Calculated properties

r²SCAN predicts that MAX-phase GaZr2C has a number of electrons in occupied 2p states per C atom of 3.3 and an occupied C 2p band centre relative to EF of -3.06 eV.

r²SCAN gives rhombohedral GaCu2Pd4Sr [R-3m] a bulk resistivity times mean free path along the axis where the product is largest of 30.8 ×10⁻¹⁶ Ω m².

r²SCAN predicts that tetragonal Ga4In3ZnBa2 [P-4m2] has a bulk resistivity times mean free path along the axis where the product is largest of 39.1 ×10⁻¹⁶ Ω m².

r²SCAN gives monoclinic CuTeF6 [C2/c] a pressure coefficient of the band gap dE_g/dP of 23.5 meV/GPa, a computed volume deformation potential of the band gap aV of -0.66 eV, a computed direct band gap deformation potential ∂Eg,dir/∂ln V of -0.24 eV, a logarithmic volume derivative of the magnetic moment of -0.21 and a bulk modulus (K) of 28.1 GPa.

r²SCAN+rVV10 predicts that K2SnHBr5 [Cmc21] has a zz component of the Sn electric-field-gradient tensor in its principal axis system of -7.17 ×10²¹ V/m², a Sn-site field-gradient asymmetry parameter of 0.28, a zz component of the H electric-field-gradient tensor in its principal axis system of 1.71 ×10²¹ V/m², a H-site field-gradient asymmetry parameter of 0.03, a modulus of the hydrogen nuclear quadrupole coupling e²Qq/h of 0.118 MHz and a highest nuclear quadrupole resonance frequency of hydrogen of 0.089 MHz.

r²SCAN+rVV10 gives ZnAu2Br4 [I-42m] a m* of holes parallel to the (001) plane of 1.6 m_e and a hole mass parallel to the c-axis of 1.6 m_e.

r²SCAN+rVV10 gives tetragonal Ga2BaPo4 [I422] a m* of holes parallel to the (001) plane of 0.92 m_e and a hole mass parallel to the c-axis of 0.11 m_e.

r²SCAN+U shifted to the HSE06 gap predicts that monoclinic NaFeCmWO6 [P21] has a refractive index for 589 nm light polarised at an angle of 26° to the a-axis of 2.34, a n (E ∥ b, λ = 589 nm) of 2.40 and a n(589 nm) at 25° from c of 2.42.

r²SCAN predicts that orthorhombic Ru6Nb5Mg [Immm] has a real permittivity ε′ at 633 nm of 12 and an imaginary permittivity ε″ at 633 nm of 34.

r²SCAN + SOC predicts that tetragonal Al5AgTe8 [P-42m] has a spin splitting of the valence band of 0.00 meV, a valence-band spin-splitting coefficient α of 0.06 eV Å and a conduction band spin-splitting energy of 0.00 meV.

r²SCAN predicts that tetragonal Ag2PrGe2 [I4/mmm] has a number of electrons in occupied 5d states per Pr atom of 2.2, an occupied Pr 5d band centre relative to EF of -2.49 eV, a number of electrons in occupied 4d states per Ag atom of 9.8, an occupied Ag 4d band centre relative to EF of -5.39 eV, a number of electrons in occupied 4s states per Ge atom of 1.4 and an occupied Ge 4s band centre relative to EF of -9.09 eV.

r²SCAN+rVV10 predicts that BaTiSe2S [P4/mmm] has a real permittivity ε′ at 633 nm of -0.02 and an imaginary permittivity ε″ at 633 nm of 24.